MGGAC predicts that MgRh2In [Fm-3m, #225] has a N(E) within ~0.4 eV of EF of 0.318 states/eV per atom.
r²SCAN+rVV10 predicts that Cd_Pd (site 1 of 6) in Co4Pd3 [P3m1, #156] (16.7% Cd) has a N(E) within ~0.4 eV of EF of 0.818 states/eV per atom, a near-EF spin polarization of -66.27 %, a total spin moment ms of the cell of 17.15 μB and a largest atomic spin magnetic moment of 2.179 μB.
LDA gives neutral As_In in La5In2As [I4/mcm, #140] (32-atom cell) a N(E) within ~0.4 eV of EF of 0.997 states/eV per atom.
r²SCAN+D3(BJ) predicts that Ti2SnS2SeTe3 [P1] has a N(E) within ~0.4 eV of EF of 0.408 states/eV per atom and a mixing energy relative to Ti3S2SeTe3 and Sn3S2SeTe3 in the R3 structure of 43.82 meV per atom.
r²SCAN+D3(BJ)-ATM+SOC gives Li_Cu in HfCuSn [P31m, #157] (1 in 9) a N(E) within ~0.4 eV of EF of 0.413 states/eV per atom.
r²SCAN+SOC predicts that neutral Se_i in Zr5Sb3Se [P63/mcm, #193] (36-atom cell) has a N(E) within ~0.4 eV of EF of 0.534 states/eV per atom.
r2SCAN predicts that Ni6BSn2 [Fm-3m, #225] has a N(E) within ~0.4 eV of EF of 0.566 states/eV per atom.
r2SCAN gives Cr_Ge in CuAl2-type FeGe2 (1 in 16) a N(E) within ~0.4 eV of EF of 0.445 states/eV per atom, a near-EF spin polarization of -4.85 % and a largest atomic spin magnetic moment of 3.250 μB.
BEEF-vdW predicts that ZrCoSi [Pnma, #62] has a N(E) within ~0.4 eV of EF of 0.721 states/eV per atom.
LDA gives a neutral As vacancy in GaB2As2Sb [Cm] (30-atom cell) (remark: doubtful: a label or description may not fit the structure that was computed) a N(E) within ~0.4 eV of EF of 0.150 states/eV per atom.
r2SCAN predicts that neutral Nb_Mn in ZrNbMn4 [F-43m, #216] (24-atom cell) has a N(E) within ~0.4 eV of EF of 0.811 states/eV per atom, a near-EF spin polarization of 25.01 %, a total spin moment ms of the cell of 20.53 μB and a largest atomic spin magnetic moment of 2.154 μB.
BEEF-vdW predicts that Sb substituting for Al (next to 6 Al and 6 Co) in Co2Al5 [P63/mmc] (1 in 20) (remark: doubtful: the average over energy may be far from the value at the Fermi level itself, and can even change the other way) has a N(E) within ~0.4 eV of EF of 0.337 states/eV per atom.
r2SCAN predicts that Cl_S in Y4SeS2 [R-3m, #166] (1 in 8) has a N(E) within ~0.4 eV of EF of 0.557 states/eV per atom.
GFN1-xTB (tight binding) gives Ge3SiC [Cm, #8] a N(E) within ~0.4 eV of EF of 0.064 states/eV per atom.
TM gives neutral Va_Ir in ZrTaIr2 [P4/mmm, #123] (32-atom cell) a N(E) within ~0.4 eV of EF of 0.728 states/eV per atom.
PBEsol gives Ta_Sn in NiAs-type AuSn (1 in 16) a N(E) within ~0.4 eV of EF of 0.429 states/eV per atom.
PBEsol predicts that NiCu2Zn3 [P-3m1] has a N(E) within ~0.4 eV of EF of 0.348 states/eV per atom.
BEEF-vdW gives Ru2Co3 [P3m1, #156] a N(E) within ~0.4 eV of EF of 1.082 states/eV per atom, a near-EF spin polarization of -24.84 % and a largest atomic spin magnetic moment of 1.666 μB.
LDA predicts that Hg_Al in Zn7Al [Fm-3m, #225] (1 in 4) has a N(E) within ~0.4 eV of EF of 0.311 states/eV per atom.
HSE06 gives Zn_Pd in Y2Pd6B [Fm-3m, #225] (1 in 24) a N(E) within ~0.4 eV of EF of 0.335 states/eV per atom.
HISS predicts that Hf_Ca in Ba2CaMg3 [P4/mmm, #123] (1 in 4) has a N(E) within ~0.4 eV of EF of 0.777 states/eV per atom.
PBEsol gives LaPd4Ga [Cmmm] a N(E) within ~0.4 eV of EF of 0.351 states/eV per atom, a polycrystalline shear modulus in the Voigt-Reuss-Hill approximation of 49.44 GPa, a Young's modulus E in the Hill approximation of 132.8 GPa and a νH of 0.343.
PBEsol predicts that Ge_In (6-fold site) in In2BiSe4 [Imma, #74] (1 in 8) has a N(E) within ~0.4 eV of EF of 0.219 states/eV per atom.
PBEsol predicts that Sn substituting for Al in Ti2Pd9Al [P4/mmm] (1 in 4) has a N(E) within ~0.4 eV of EF of 0.443 states/eV per atom.